Simulation summary

HSEsol predicts that the (110) face of Nb3W4Mo (P4mm) (4.5 Å film) has a work function of 4.60 eV.
HISS gives a slab model of the (100) surface of Ni3Ge (about 9 Å thick, with Pd for the outermost Ni) a work function of 4.87 eV.
HSE06 gives the (100) surface of CaPtAl (Pnma) (14.2 Å film) a work function of 4.06 eV.
r2SCAN gives the (311) face of NbRh3 (Pm-3m) (5.8 Å film) a work function of 4.22 eV.
r2SCAN gives a slab model of the (10-10) surface of Ca2MgIn6 (about 11 Å thick (on the ordered crystal's own axes), with Tl for the outermost In) a work function of 3.45 eV.
r2SCAN predicts that the (11-20) face of ordered NbW0.5Mo0.5C2 (P3m1) (5.9 Å film) has a work function of 4.02 eV.
vdW-DF2 predicts that the (110) face of BaPdZnSb2 (P4/nmm) (4.8 Å film) has a work function of 3.27 eV.
HISS predicts that the (11-20) surface of PtNi2Cu3 (P-6m2) (7.7 Å film) (remark: doubtful) has a work function of 4.47 eV.
r2SCAN predicts that the (100) surface of Ag4ZnIn2 (C2/m) (11.6 Å film) has a work function of 3.95 eV.
MS0 gives the (11-20) surface of Mg2Pd3Sn (P-3m1) (11.3 Å film) a work function of 4.31 eV.
vdW-DF-cx predicts that the (110) face of MgLa2Al (P4/mmm) (10.7 Å film) (remark: doubtful: the cells may differ in a second way, such as a distortion that only some of them made, so their differences needn't come from the stated change) has a work function of 3.11 eV.
optB88-vdW gives a (001) film of WAl (about 12 Å thick ({100} on the underlying cubic axes), with Cu for the outermost Al) a work function of 4.91 eV.
r2SCAN predicts that the (010) face of Nb2WRuO8 (Cmmm) (6.9 Å film) has a work function of 4.85 eV.
PBEsol gives the (010) surface of NbCo2B2 (Cmc21) (14.2 Å film) a work function of 4.53 eV.
r2SCAN predicts that the (001) surface of YNiGa2 (Cmcm) (6.6 Å film) has a work function of 4.10 eV.
BLYP predicts that the (110) face of orthorhombic RuB2 (7.3 Å film) has a work function of 4.83 eV.
MS0 predicts that the (110) face of SnAu (Pm-3m) (14.8 Å film) has a work function of 4.40 eV.
TM predicts that the (100) face of Zr2TaSi2 (P4/mbm) (10.2 Å film) has a work function of 3.79 eV.
PBEsol predicts that the (11-20) face of NiCuF6 (R-3) (7.3 Å film) (remark: doubtful) has a work function of 8.76 eV.
LDA gives the (110) surface of Ni3ZnAl2 (P4/mmm) (6.1 Å film) a work function of 4.89 eV.
HSE06 predicts that the (100) face of SrFeB (P4/nmm) (7.4 Å film) (remark: doubtful) has a work function of 3.11 eV.
HSE06 predicts that the (11-20) surface of Au2GeSb (R-3m) (4.0 Å film) (remark: doubtful) has a work function of 4.37 eV.
HSE06 predicts that the (100) face of Ti5WGe2Si2 (Cmmm) (3.5 Å film) has a work function of 3.92 eV.
HISS predicts that the (100) surface of BaNiAuP (P4/nmm) (7.7 Å film) has a work function of 3.40 eV.
r2SCAN+rVV10 predicts that a slab model of the (001) surface of ReTe2 (about 13 Å thick, with Se for the outermost Te) has a work function of 5.01 eV.
r2SCAN gives the (001) face of rock-salt UAs (11.4 Å film) a work function of 3.84 eV.
r2SCAN gives a slab model of the (001) surface of YAl (about 11 Å thick, with Si for the outermost Al) a work function of 2.87 eV.
LDA gives the (10-10) face of Zr3CoNi2Al3 (P-62m) (11.7 Å film) a work function of 3.95 eV.
r2SCAN+SOC gives the (101) face of KRh2As2 (I4/mmm) (11.4 Å film) a work function of 4.25 eV.
HISS predicts that a Fe atom occupying a vanadium lattice site (Fe_V) in a sheet of VPdTe4 (1 in 6) (remark: doubtful: this k-mesh is coarse for a metal) has a work function of 4.90 eV.
PBEsol gives the (110) face of Cr2CoGe (F-43m) (6.0 Å film) (remark: doubtful) a work function of 4.66 eV.
MS0 predicts that a slab model of the (010) surface of Cr2B (about 7 Å thick) has a work function of 3.91 eV.